elementary step Mo(NH)(CO)3* → Mo(CO)3* + NH* on the Mo/N termination of β-Mo2N(001) by rev-vdW-DF2 => Mo-N bond length in the transition state (breaking bond) 3.05 Å, modulus of the imaginary harmonic frequency of the transition structure on a rigid slab 243 cm-1, net Bader charge of the adsorbate at the transition state -2.06 e, change in forward activation energy on including zero-point energy -0.04 eV
reaction Mo((CH3)3CN)2(N(CH3)2)2* → Mo((CH3)3CN)(N(CH3)2)2* + (CH3)3CN* on Mo(110) precovered with 9.1 NH per nm², lateral cell area: 1.75 nm² by rev-vdW-DF2 (remark: the layer rearranges into a higher form than its reference, and a lower one may exist) => Mo-N bond length in the transition state (breaking bond) 3.35 Å, modulus of the imaginary harmonic frequency of the transition structure on a rigid slab 85 cm-1, net Bader charge of the adsorbate at the transition state -1.61 e, change in forward activation energy on including zero-point energy 0.14 eV
reaction Mo((CH3)3CN)(N(CH3)2)* → Mo(N(CH3)2)* + (CH3)3CN* on Si-terminated hexagonal MoSi2(10-11) by rev-vdW-DF2 (remark: the saddle has no imaginary mode on a rigid slab) => Mo-N bond length in the transition state (breaking bond) 3.04 Å, net Bader charge of the adsorbate at the transition state -1.12 e, change in forward activation energy on including zero-point energy -0.04 eV
reaction Mo((CH3)3CN)(N(CH3)2)* → Mo((CH3)3CN)* + N(CH3)2* on Si-terminated Mo3Si(110) by rev-vdW-DF2 => Mo-N bond length in the transition state (breaking bond) 3.07 Å, modulus of the imaginary harmonic frequency of the transition structure on a rigid slab 113 cm-1, net Bader charge of the adsorbate at the transition state -1.33 e, change in forward activation energy on including zero-point energy -0.04 eV